Calculated properties

- Co (space group P6_3/mmc), [2-1-13] tensile deformation with full transverse and shear relaxation: GGA-PBEsol ε_trans (⊥ load, ⊥ [01-10]) at ε_axial = +1% -0.3 %, ε_trans (⊥ load, ⊥ [01-10]) at ε_axial = +2.5% -0.8 %, ε_trans (⊥ load, ⊥ [01-10]) at ε_axial = +5% -1.7 %, ε_trans (⊥ load, ⊥ [01-10]) at ε_axial = +7.5% -3.0 %
- Ru (space group Fm-3m), [221] tensile deformation with full transverse and shear relaxation: r²SCAN (remark: past the first instability in r2SCAN) ε_trans along [1-10] at ε_axial = +17.5% -1.0 %
- Cu (space group Fm-3m), periodically ordered alloy containing 1 Ir_Cu per 16 Cu lattice sites, neutral Im-3m Cu15Ir cell, [110] uniaxial tensile loading, all other stresses relaxed to zero: r²SCAN ε_trans (⊥ load, ⊥ [001]) at ε_axial = +1% 0.2 %, ε_trans (⊥ load, ⊥ [001]) at ε_axial = +2.5% 0.4 %, ε_trans (⊥ load, ⊥ [001]) at ε_axial = +5% 1.0 %, ε_trans (⊥ load, ⊥ [001]) at ε_axial = +6.2% 1.4 %, ε_trans (⊥ load, ⊥ [001]) at ε_axial = +7.5% 1.8 %, ε_trans (⊥ load, ⊥ [001]) at ε_axial = +8.1% 2.1 %
- NbN (space group Fm-3m), [221] tensile deformation with full transverse and shear relaxation: r²SCAN (remark: in r2SCAN the structure is unstable, or nearly so, even before it's strained) ε_trans along [1-10] at ε_axial = +1% -0.6 %, ε_trans along [1-10] at ε_axial = +2.5% -1.3 %, ε_trans along [1-10] at ε_axial = +5% -2.5 %, ε_trans along [1-10] at ε_axial = +6.2% -3.2 %, ε_trans along [1-10] at ε_axial = +7.5% -4.0 %, ε_trans along [1-10] at ε_axial = +8.1% -4.5 %
- MgAl2O4 (space group Fd-3m), spinel structure, uniaxial tension along [110], other stresses relaxed: r²SCAN (remark: past the first instability in r2SCAN) ε_trans (⊥ load, ⊥ [001]) at ε_axial = +17.5% 1.1 %, ε_trans (⊥ load, ⊥ [001]) at ε_axial = +20% 0.9 %, ε_trans (⊥ load, ⊥ [001]) at ε_axial = +22.5% 0.8 %, ε_trans (⊥ load, ⊥ [001]) at ε_axial = +25% 0.6 %, ε_trans (⊥ load, ⊥ [001]) at ε_axial = +27.5% 0.5 %, ε_trans (⊥ load, ⊥ [001]) at ε_axial = +30% 0.4 %